LAK gives BaMgO2 (P3121, trigonal) a computed band gap of 3.7 eV.

r²SCAN predicts that a Nb dopant on a Co site in L12 VCo3 (substituted fraction x = 1/24) has a lattice constant a of 3.508 Å, a mean distance from the doped site to its 12 nearest neighbours of 2.563 Å and a change in volume per atom of 2.780 %.

GGA-PBEsol gives Ca2MgTe2S (Immm) (remark: doubtful: the cell and its end members may not have kept one structure) an energy of mixing from Ca2MgS3 and Ca2MgTe3 in the Immm structure of 42.77 meV/atom.

LDA predicts that a film, in (110) orientation, of YbIr (thickness ≈ 12 Å) has a density of states within about 0.2 eV of the Fermi level of 3.940 states/eV per atom.

r2SCAN+SOC predicts that a Br dopant on a Se site in Hf4AlC2Se (P-6m2, hexagonal) (substituted fraction x = 1/4) has a density of states within about 0.4 eV of the Fermi level of 0.242 states/eV per atom.

PET-OMat-S (machine-learned potential) gives a (100) slab of Mn3Al2B2 (Cmmm, orthorhombic) (4.3 Å thick layer) a surface energy of 2.6 J/m2.

evGW0@r2SCAN gives MgAsTe2Br (C2/m, monoclinic) a computed band gap of 1.6 eV.

GGA-PBEsol gives millerite (nickel monosulfide) a formation energy of -0.5 eV/atom. As measured, it has a formation enthalpy of -82 kJ/mol (millerite, 298.15 K).